Calculated properties

| Crystal | Symmetry | Theory | Incompressibility [GPa] | expt. |
|---|---|---|---|---|
| CsTiTeSe | Cc | DFT-r2SCAN | 13 | - |
| Co$_2$NiPt$_2$ | Amm2 | EAM (force field) | 209 | - |
| NiSnBi | R$\bar{3}$m | DFT-PBEsol | 62 | - |
| ordered YSc$_3$Sb$_{3.5}$As$_{0.5}$ | Imm2 | SevenNet-l3i5 (machine-learned potential) | 62 | - |
| ordered Ta$_{0.5}$Nb$_{0.5}$CrMo$_4$ | C2/m | DFT-HSE06 | 265 | - |
| Ca$_2$ScAgTe$_4$ | P2/m | DFT-r2SCAN | 48 | - |
| ordered LaPd$_3$Sn$_{0.5}$Ge$_{0.5}$ | C2/m | PET-MAD-S 1.6 (machine-learned potential) | 86 | - |
| Cu$_2$SiTe$_3$ | Cm | PET-MAD-S 1.6 (machine-learned potential) | 56 | - |
| ordered Ba$_{0.5}$Sr$_{0.5}$CuSi | P$\bar{3}$m1 | PET-OMAD-S (machine-learned potential) | 55 | - |
| IrCu | C2/m | PET-OMat-S (machine-learned potential) | 216 | - |
| Y$_2$Ir$_6$AlB$_3$ | P$\bar{6}$m2 | DFT-PBEsol | 236 | - |
| CdSiSbAs | I2$_1$2$_1$2$_1$ | DFT-r2SCAN | 58 | - |
| Mg$_4$PdBi | C2/c | DFT-PBEsol | 38 | - |
| wurtzite CdTe | P63mc | DFT-r2SCAN | 40 | CdTe (zincblende, F-43m): bulk modulus 42 GPa |
| ordered CsYS$_{1.5}$Te$_{0.5}$ | P3m1 | DFT-PBEsol | 41 | - |
| Ru$_3$Ni | P$\bar{6}$m2 | SevenNet-0 (machine-learned potential) | 292 | - |
| Sc$_3$Zn$_4$SnSi | P$\bar{6}$ | MACE-MPA-0 (machine-learned potential) | 82 | - |
| ordered Cd$_{0.5}$Zn$_{0.5}$S | I$\bar{4}$2d | DFT-r2SCAN | 70 | - |
| Pd$_6$ZnSi | I4/mmm | PET-OMat-S (machine-learned potential) | 160 | - |
| Na2Li2MgZnTe4 | Cm | PET-MAD-S 1.6+D3(BJ) (machine-learned potential) | 28 | - |
| TiCuAu$_8$ | C2/m | EAM (force field) | 155 | - |
| SrMgAgSn2 | I-4m2 | PET-OMAD-S (machine-learned potential) | 47 | - |
| ZrV$_6$Fe$_2$ | C2/m | DFT-PBEsol | 199 | - |
| Ru$_2$Co$_4$Cu | P3m1 | PET-OMat-S (machine-learned potential) | 198 | - |
| La$_3$PuBr$_{12}$ | P$\bar{6}$ | PET-OMat-S (machine-learned potential) | 26 | - |
| Co$_5$Cu$_2$ | C2/m | PET-OMat-S (machine-learned potential) | 177 | - |
| BeZnGe$_2$As$_4$ | I$\bar{4}$ | PET-MAD-S 1.6+D3(BJ) (machine-learned potential) | 70 | - |
| Co$_6$LiZnGa$_4$ | I4/mmm | SevenNet-0 (machine-learned potential) | 161 | - |
| CuAl2PSe2 | F222 | DFT-r2SCAN | 79 | - |
| Ti$_5$Ru$_4$Rh | P4/mmm | DFT-PBEsol | 230 | - |
| ordered Ca$_2$Zn$_{0.25}$Cd$_{0.75}$Si | Pm$\bar{3}$m | PET-OMat-S (machine-learned potential) | 38 | - |
| CrRh$_8$ | I4/mmm | MACE-MPA-0 (machine-learned potential) | 279 | - |